First-principles data

Q: What does r2SCAN+rVV10 give for lithium and aluminum co-doped zinc blende ZnO, 25 at.% Li and 25 at.% Al on the cation sublattice (zero pressure, one Zn24Li12Al12O48 SQS)?
A: The mean Bader charge of Zn is 1.27 e, the mean Bader charge of Al is 2.56 e, the mean Bader charge of Li is 0.89 e and the mean Bader charge of O is -1.50 e.

Task: estimate the r2SCAN+rVV10 result for lithium and boron co-doped zinc blende ZnO, 4.17 at.% Li and 4.17 at.% B on the cation sublattice (zero pressure, one Zn44Li2B2O48 SQS).
Answer: mean Bader charge of Zn 1.28 e, mean Bader charge of B 2.42 e, mean Bader charge of Li 0.89 e and mean Bader charge of O -1.31 e

Task: estimate the r2SCAN+rVV10 result for rock salt ZnO with S on 8.33% of the anion sites (no external stress, supercell composition Zn48O44S4).
Answer: mean Bader charge of Zn 1.31 e, mean Bader charge of O -1.33 e and mean Bader charge of S -1.03 e

Q: What does r2SCAN+rVV10 give for wurtzite-type ZnO with cobalt substituted on 33.3% of the cation sites (zero pressure, one Zn32Co16O48 SQS) (remark: an electronic state is unsure)?
A: The mean Bader charge of Zn is 1.29 e, the mean Bader charge of Co is 1.28 e and the mean Bader charge of O is -1.29 e.

Task: estimate the r2SCAN+rVV10 result for rock salt Zn0.67Mg0.33O with Sn on 4.17% of the cation sites and compensating vacancies on 4.17% of the cation sites (stress-free, one quasi-random Zn28Mg16Sn2O48 cell).
Answer: mean Bader charge of Zn 1.32 e, mean Bader charge of Mg 1.75 e, mean Bader charge of Sn 2.51 e and mean Bader charge of O -1.46 e

Task: estimate the r2SCAN+rVV10 result for layered hexagonal ZnO with Zr donors on 4.17% of the cation sublattice and compensating metal-site vacancies on 4.17% of it, flat layers imposed (zero pressure, one Zn44Zr2O48 SQS).
Answer: mean Bader charge of Zn 1.31 e, mean Bader charge of Zr 2.56 e and mean Bader charge of O -1.31 e

Q: What does r2SCAN+rVV10 give for rock salt ZnO with Li on 16.7% of the cation sites and Sc on 16.7% of the cation sites (stress-free, one quasi-random Zn32Li8Sc8O48 cell)?
A: The mean Bader charge of Zn is 1.32 e, the mean Bader charge of Sc is 2.06 e, the mean Bader charge of Li is 0.90 e and the mean Bader charge of O is -1.38 e.